First-principles data

crystal & symmetry & case & functional & remark & result \\
\hline
barium strontium titanium oxide Ba$_2$SrTi$_2$O$_7$ & #139 & negative charge carriers (e⁻) & r²SCAN+SOC & - & Seebeck coefficient α for a doping density of 1e+18/cm³ at 600 K -605 μV/K; Seebeck coefficient α for a doping density of 1e+19/cm³ at 600 K -407 μV/K; Seebeck coefficient α for a doping density of 1e+20/cm³ at 600 K -215 μV/K; Seebeck coefficient α for a doping density of 1e+21/cm³ at 600 K -55 μV/K \\
cadmium uranium oxide Cd$_2$UO$_5$ & #15 & - & DFT (r2SCAN) & - & centre wavenumber of the strongest Raman band 716 1/cm; Raman peak area percent (strongest line) 40; scattering efficiency of the strongest Raman-active phonon 580 ×10⁻⁹ per cm per sr; summed Raman efficiency ΣS_i (all peaks) 1500 ×10⁻⁹ per cm per sr; average ion-clamped dielectric constant 4.48 \\
Ni2VO3(PO4) & Cm & at 300 K & r²SCAN+U & - & κ$_L$ 3.5 W/(m·K); phonon thermal conductivity of the isotopically pure crystal 3.6 W/(m·K); lattice thermal conductivity κ$_L$ for 100 nm grains 2.7 W/(m·K); thermal diffusivity α (lattice only) 1.4 mm²/s; isochoric heat capacity per unit volume 2.61 MJ/(m³ K); heat-capacity-weighted anharmonic linewidth-to-frequency ratio in percent 3.2 \\
Ba$_3$(PSe$_4$)(PO$_4$) & #2 & calculated at 300 K & DFT (r2SCAN) & - & third- to second-order force ratio F$_3$/F$_2$ in percent at classical thermal displacements 15; percent 4-phonon contribution to τ⁻¹ of heat-carrying phonons 17; percentage contribution of tunneling to thermal conductivity 46 \\
calcium indium sulfide Ca$_2$In$_2$S$_5$ & #164 & negative charge carriers (e⁻) & r²SCAN+SOC & - & Seebeck coefficient α for a doping density of 1e+18/cm³ at 600 K -412 μV/K; Seebeck coefficient α for a doping density of 1e+19/cm³ at 600 K -222 μV/K; Seebeck coefficient α for a doping density of 1e+20/cm³ at 600 K -73 μV/K \\
cobalt gold oxide CoAuO$_2$ & #166 & calculated at 300 K & r²SCAN+U & - & upper cut-off frequency enclosing 50% of the integrated spectral thermal conductivity κ(ω) 136 1/cm; upper cut-off frequency enclosing 90% of the integrated spectral thermal conductivity κ(ω) 306 1/cm \\
apatite-type Ba$_5$(PO$_4$)$_3$Cl & - & - & DFT (r2SCAN) & without LO-TO splitting & top zone-centre optical mode 1075 1/cm \\
barium hafnium titanium oxide Ba$_2$HfTiO$_6$ & #99 & - & DFT (r2SCAN) & - & Ba RMS displacement per axis at 298 K 0.075 Å; Hf RMS displacement per axis at 298 K 0.053 Å; Ti RMS displacement per axis at 298 K 0.062 Å; O RMS displacement per axis at 298 K 0.082 Å \\
CrGeSbO$_6$ & #102 & calculated at 600 K & r²SCAN+U & - & median heat-carrier MFP 46 nm; median v$_g$ (heat carriers) 4.2 km/s; median relaxation time of heat-carrying phonons 8.8 ps \\
ErNiBC & #129 & - & r²SCAN+SOC & The undoped crystal's own electrons and holes change the coefficient by 10 μV/K or more up to 10²¹ per cm³ at 300 K, up to 10²¹ at 600 K and up to 10²¹ at 900 K, and the second set's often at heavier doping and lower temperature too. Those values, of which some even have their sign reversed, hang on the overlap, and on giving electrons and holes the same relaxation time. r2SCAN can close a real gap & intrinsic σ/τ at 300 K 260 ×10¹⁸ per Ω m s; intrinsic σ/τ at 600 K 250 ×10¹⁸ per Ω m s; intrinsic σ/τ at 900 K 250 ×10¹⁸ per Ω m s \\
CsLi(NH2)2 & P6222 & - & DFT (r2SCAN) & signs depend on the cell's orientation & piezoelectric stress coefficient e$_{14}$ -0.34 C/m2 \\
Mg(IO$_3$)$_2$ & #4 & - & DFT (r2SCAN) & - & elastic tensor component C$_{44}$ 30.1 GPa; elastic tensor component C$_{55}$ 36.9 GPa; elastic tensor component C$_{66}$ 17.7 GPa; elastic tensor component C$_{15}$ 0.2 GPa; elastic tensor component C$_{25}$ -0.3 GPa; elastic tensor component C$_{35}$ -1.4 GPa \\
magnesium cobalt gallium oxide MgCoGaO$_4$ & #91 & calculated at 300 K & r²SCAN+U & - & wavenumber below which modes carry 50% of the heat in a polycrystal with 100 nm grains 135 1/cm; wavenumber below which modes carry 90% of the heat in a polycrystal with 100 nm grains 279 1/cm \\
Cs$_3$(HSeO$_4$)(SeO$_4$) & #11 & - & DFT (r2SCAN) & - & mass-specific isochoric heat capacity at 298 K 0.376 J g⁻¹ K⁻¹ \\
Cs$_3$Bi intermetallic & #225 & p-type conduction & HSE06+SOC & - & Seebeck coefficient α for a doping density of 1e+18/cm³ at 300 K 539 μV/K; Seebeck coefficient α for a doping density of 1e+19/cm³ at 300 K 343 μV/K; Seebeck coefficient α for a doping density of 1e+20/cm³ at 300 K 162 μV/K; Seebeck coefficient α for a doping density of 1e+21/cm³ at 300 K 49 μV/K \\
CrSiAsO & #26 & - & DFT (r2SCAN) & - & Cr RMS displacement per axis at 298 K 0.080 Å; Si RMS displacement per axis at 298 K 0.093 Å; As RMS displacement per axis at 298 K 0.082 Å; O RMS displacement per axis at 298 K 0.087 Å \\